DFT results

Calculations on Vac$_\text{S}^{0}$ (next to 2 Nb and 1 V) in NbWV$_2$S$_8$ (Pmm2, orthorhombic) (24-atom cell, μ$_i$ = μ$_i$(pure element)) with r2SCAN+D3(BJ) (remark: doubtful: it includes the strain energy of another functional's geometry) yield a ΔE$_f$ of 2.79 eV.

With HSEsol, we obtain for Cr$_\text{Fe}$ in D019 Fe$_3$Sn (P6$_3$/mmc, hexagonal) (1 out of 18) an average DOS within approximately ±0.4 eV of the Fermi level of 0.372 states/eV per atom, a spin polarization near the Fermi level of -28.03 %, a total magnetization of the cell of 51.92 μB and a maximum local spin moment of 3.325 μB.